Simulation summary

Formula	Case	Theory	Remark	Result
near-interfacial silicon vacancy in a SiO2/Si0.75Ge0.25 heterostructure ((001) orientation, Si0.75Ge0.25 strained in plane to match silicon)	3.5 Å from interface 1 on the Si0.75Ge0.25 side	HSE06	one site in one model; one charge is only metastable; a nearby site is lower; a lower state of another sort isn't counted; includes a wider rearrangement of the stack; this method missed its lab check	thermodynamic charge-state transition energy (+1/0) from the valence band top of Si0.75Ge0.25 -0.38 eV
O vacancy with added S near the interface of HfO2/SiO2 on Si0.75Ge0.25(001) strained to Si	on the amorphous SiO2 side, 0.1 Å from interface 1 between SiO2 and the top (001) face of Si0.75Ge0.25	HISS	one site in one model; one charge is only metastable; the defect moves or rebonds away from this site; includes a wider rearrangement of the stack; the same calculation in HSE06 missed its lab check	thermodynamic charge-state transition energy (+2/+1) from the valence band top of Si0.75Ge0.25 -0.03 eV; thermodynamic charge-state transition energy (+2/0) from the valence band top of Si0.75Ge0.25 -1.57 eV; thermodynamic charge-state transition energy (+1/0) from the valence band top of Si0.75Ge0.25 -3.11 eV
C on Si's site with added H near the interface of pseudomorphic Si0.75Ge0.25 on Si(001)	located in Si, interface 1 at a distance of 3.4 Å	HSE06	one site in one model; this method missed its lab check	thermodynamic charge-state transition energy (0/-1) from the valence band top of Si0.75Ge0.25 0.80 eV